First-principles data

Sr5AgIn4 (space group P4/mmm, no. 123) was studied in r2SCAN meta-GGA, where its reflectance at a wavelength of 450 nm equals 54 %, its reflectance at a wavelength of 550 nm equals 53 %, its reflectance at a wavelength of 633 nm equals 64 % and its reflectance at a wavelength of 650 nm equals 65 %.